Simulation summary

DFT-HSE06 gives Mo3Ru intermetallic (space group P4/mmm, #123) a calculated band gap of 0.00 eV. Measurements on Mo3Ru (phase not stated) find a band gap of 0 eV (a metal, no gap).
DFT-HSE06 gives the bismuth gallium oxide BiGaO3 (space group Cm, #8) a calculated band gap of 3.45 eV.
DFT-HSE06 gives the platinum silicide Pt5Si (space group P-1, #2) a calculated band gap of 0.00 eV.
r²SCAN+D3(BJ)-ATM predicts that the potassium cadmium tin sulfide K2CdSnS4 (space group I-42m, #121) has a calculated band gap of 2.73 eV. Experimentally, K2CdSnS4 (monoclinic) has a band gap of 2.2 eV.
DFT-HSE06 predicts that Ga3AlN3Sb (space group Cm, #8) (keeping the In3AlN3Sb lattice) has a calculated band gap of 0.28 eV.
rev-vdW-DF2 gives Cu3Ni2 (space group C2/m) (on the lattice of Mo3Ni2) a calculated band gap of 0.00 eV.
DFT-HSE06 gives Na2PbSnCl6 (space group R3) (-3% uniaxial strain along [0001]) a calculated band gap of 4.35 eV.
DFT-HSE06 predicts that Ag2HgSnS3Se (space group Cm) has a calculated band gap of 0.86 eV.
HSE06+D3 gives PH2F3 (space group Cmcm, #63) a calculated band gap of 8.50 eV.
DFT (LDA) gives AuIrS2 (space group R-3m) (+2% uniaxial strain along [0001], other dimensions held) a calculated band gap of 0.81 eV.
DFT-r2SCAN predicts that the silver zinc lead telluride Ag2ZnPbTe4 (space group I-42m, #121) has a calculated band gap of 0.00 eV.
vdW-DF-cx gives Hf6CNO (space group P312, #149) ([1-100] axis strained uniaxially by -4.5%) a calculated band gap of 0.00 eV.